DFT results

2H-MoSe2 (space group P63/mmc) with Sn replacing 4.17% of the Mo atoms (6.7×10²⁰ cm⁻³), neutral dopants periodically arranged in the layered bulk, cell fixed to the undoped r2SCAN+rVV10 one, spin-orbit interaction omitted / r²SCAN on r²SCAN+rVV10 geometries (remark: not checked against measurements) / separation above the conduction band edge of the valley at 0.25 of the way from K to H, undoped host 0.179 eV / Δ(E_valley − E_CBM) on doping for the conduction valley at fraction 0.25 from K toward H 0.056 eV / K valley depth below the valence band maximum (undoped host) 0.323 eV
2H-WSe2 (space group P63/mmc) with Br replacing 2.08% of the Se atoms (6.7×10²⁰ cm⁻³), neutral dopants periodically arranged in the layered bulk, cell fixed to the undoped r2SCAN+rVV10 one, spin-orbit interaction omitted / TASK on r²SCAN+rVV10 geometries (remark: not checked against measurements) / separation above the conduction band edge of the valley at 0.25 of the way from K to H, undoped host 0.096 eV / Δ(E_valley − E_CBM) on doping for the conduction valley at fraction 0.25 from K toward H 0.103 eV / K valley depth below the valence band maximum (undoped host) 0.222 eV / doping-induced change in the K valence valley depth beneath the valence band top -0.008 eV
2H-WS2 (space group P63/mmc) with Ru replacing 4.17% of the W atoms (7.7×10²⁰ cm⁻³), bulk van der Waals crystal, ordered neutral dopants, lattice fixed at undoped-host r2SCAN+rVV10 values, mm2 (C2v) site, without spin-orbit coupling / TASK on r²SCAN+rVV10 geometries (remark: not checked against measurements; another form is close in energy, and other methods may prefer it) / separation above the conduction band edge of the valley at 0.25 of the way from K to H, undoped host 0.023 eV / Δ(E_valley − E_CBM) on doping for the conduction valley at fraction 0.25 from K toward H -0.040 eV
2H-MoSe2 (P63/mmc) with S on 1% of the Se sites (3.2×10²⁰ cm⁻³), bulk layered crystal, periodic array of neutral dopants, at the undoped r2SCAN+rVV10 lattice, no spin-orbit coupling / TASK on r²SCAN+rVV10 geometries (remark: not checked against measurements) / separation above the conduction band edge of the valley at 0.25 of the way from K to H, undoped host 0.032 eV / Δ(E_valley − E_CBM) on doping for the conduction valley at fraction 0.25 from K toward H -0.011 eV / K valley depth below the valence band maximum (undoped host) 0.330 eV / doping-induced change in the K valence valley depth beneath the valence band top 0.007 eV
2H-WS2 (space group P63/mmc) with N replacing 1% of the S atoms (3.7×10²⁰ cm⁻³), neutral dopants periodically arranged in the layered bulk, cell fixed to the undoped r2SCAN+rVV10 one, spin-orbit interaction omitted / TASK on r²SCAN+rVV10 geometries (remark: not checked against measurements) / separation above the conduction band edge of the valley at 0.25 of the way from K to H, undoped host 0.023 eV / Δ(E_valley − E_CBM) on doping for the conduction valley at fraction 0.25 from K toward H -0.040 eV